At the r2SCAN meta-GGA level, Mn3ZnC2 (space group P63/mmc) shows a principal component of the electric field gradient at the zinc site of -6.72 ×10²¹ V/m², a Zn quadrupolar asymmetry parameter ηQ of 0.00, a magnitude of CQ(Zn) of 19.8 MHz, a highest pure quadrupole resonance frequency of zinc of 5.95 MHz, a principal component of the electric field gradient at the carbon site of 0.59 ×10²¹ V/m² and a C quadrupolar asymmetry parameter ηQ of 0.00.
According to r2SCAN meta-GGA, Pr2Pt3Si5 (space group Ibam) has a G-modulus of 72.9 GPa, a Young's modulus E of 188 GPa, a Poisson coefficient of 0.29, a volumetric mass density of 9.41 g cm⁻³, a bulk modulus under hydrostatic loading of 147 GPa and an A^U of 0.15.
According to r2SCAN meta-GGA, zircon-type LuVO4 (space group I41/amd) has an average Bader volume per Lu atom of 11.4 Å³, an average Bader volume per V atom of 7.4 Å³ and an average Bader volume per O atom of 14.4 Å³.
According to r2SCAN meta-GGA, SrPdPtSn2 (space group I-4m2) has an imaginary part of the dielectric constant due to interband transitions at 0.5 eV of 49, an imaginary part of the dielectric constant due to interband transitions at 0.75 eV of 24, an imaginary part of the dielectric constant due to interband transitions at 1 eV of 18, an imaginary part of the dielectric constant due to interband transitions at 1.25 eV of 14, an imaginary part of the dielectric constant due to interband transitions at 1.5 eV of 11 and an imaginary part of the dielectric constant due to interband transitions at 2 eV of 8.1.
According to HSE06 hybrid DFT, YAgBi2S5 (space group Cmc21) has a calculated Eg of 1.50 eV.
According to HSE06 hybrid DFT, NaTl3Mn2Cl8 (space group P-3m1) has a calculated Eg of 4.78 eV.
According to r²SCAN+rVV10, La6CSe3S2 (space group C2/m) has an imaginary part of the dielectric constant due to interband transitions at 3 eV of 2.8 and an imaginary part of the dielectric constant due to interband transitions at 5 eV of 7.0.
At the r²SCAN+rVV10 shifted to the HSE06 gap level, C3H7N9O (space group P21/c) shows a refractive index at 589 nm for light polarized at 28° to a of 1.51, a nb(589 nm) of 1.85 and a principal refractive index at 589 nm (axis inclined 27° to c) of 2.02.
At the HSE06 hybrid DFT level, NbP4O12 (space group C2/c) shows a largest absolute integrated magnetization in any Nb atomic sphere of 0.48 μB.
At the r2SCAN meta-GGA level, LaRhIrGa2 (space group I-4m2) shows an average volume per atom of 18.8 Å^3/atom.
At the r2SCAN meta-GGA level, Sc3AuAl2 (space group P4/mmm) shows a formation energy of -0.59 eV/atom.
According to r2SCAN meta-GGA, NiRh2S2 (space group Ibam) has a CIE 1976 lightness of 83, a CIELAB red-green coordinate a* of 0.00, a CIELAB b* of 4 and a CIELAB chroma C* of 4.